Crystal; Symmetry; Case; Functional; Remark; Result
Ru; P63/mmc; hop of a host Ru atom into an adjacent Ru vacancy, 2.7 Å jump with fractional vector 1, 1, 0; r²SCAN; not checked against measurements; forward hop barrier 2.36 eV
(100)-oriented silicon (2×1 surface, 1 NH2 + 1 H on each dimer, all NH2 on one side of the dimer row); -; etch step (*Si)2(*SiH)Si(NH2) + H2O(g) + H2O(g) → (*Si)(*SiH)Si(NH2)(OH) + *SiH + H2O(g) (H2O breaking the Si-Si back bond, with a second H2O as the proton's relay), 1.18 nm² cell; r2SCAN+rVV10; -; "newly formed Si–O bond distance in the product state 1.64 Å; newly formed Si–H bond distance in the product state 1.49 Å"
gas-phase dissociative ionization e⁻ + FeCp(SiH3)(CO)2 → Fe(SiH3)(CO)2⁺ + Cp + 2 e⁻; -; -; r2SCAN-D4//ωB97X-D3(BJ); "not checked against measurements; the double hybrid and the other functionals disagree"; thermodynamic energy threshold E_thr at 0 K 11.95 eV
gaseous SiEt3; -; name: triethylsilicon; CCSD(T)//ωB97X-D3(BJ); -; adiabatic electron affinity (AEA) 1.05 eV
otherwise hydrogen-covered germanium (110) face; -; band of the bend of GeH bonded to three Ge (4 modes per cell) at the reacting site after the step GeH4(g) → GeH3* + H* (at two bonded surface atoms (bare Ge and bare Ge)), 1.4 nm² cell; rev-vdW-DF2; "not checked against measurements; the product may have lower forms"; IR intensity per cell with the field normal to the surface 3.1 km/mol
α-cristobalite SiO2(101) with 4.9 single silanols per nm²; -; reaction O-H* + HfCl4 → O-HfCl3* + HCl, 1.63 nm² cell; HSE06-D3(BJ)//r2SCAN+rVV10; not checked against measurements; "energy of the adsorbed products relative to the separated reactants -0.93 eV; net reaction energy with reactants and products at infinite separation -0.59 eV; ΔE_rxn (separated reactants → separated products, surface annealed) -0.70 eV; energy required to desorb the gaseous product 0.34 eV"
crystalline InP (F-43m) containing 6.25 Se_P impurities per hundred P sites (1.2×10²¹ cm⁻³); -; periodic array of neutral dopants, at the undoped r2SCAN+rVV10 lattice; r²SCAN; "not checked against measurements; rough, as the carriers share unlike valleys"; "direction-averaged linear strain of the lattice at zero stress 0.587 %; (Δa/a)/N_dopant 4.79 Å^3; theoretical ΔEg from dopant-induced strain only -0.103 eV"
amorphous phase of InGaZnO4 (3 K/ps quench); -; "O atom (bonded to 1 In, 2 Ga and 1 Zn; 3.79 Å from the defect) at an O vacancy holding one H (charge -1; as H on metal; the missing O was bonded to 2 Ga and 2 Zn; nearest metals Zn at 1.3 Å, Zn at 1.6 Å, Ga at 2.3 Å, In at 2.8 Å and Ga at 3.2 Å)"; HSE06 on r2SCAN geometries; "such values missed their lab check; a learned potential made the glass; it may ionize in a larger cell; metals trap two of the electrons, and in HSE06 such forms are almost never as stable as charge +1; the sign means little, as η is near 1"; NQCC C_Q for ¹⁷O -3.20 MHz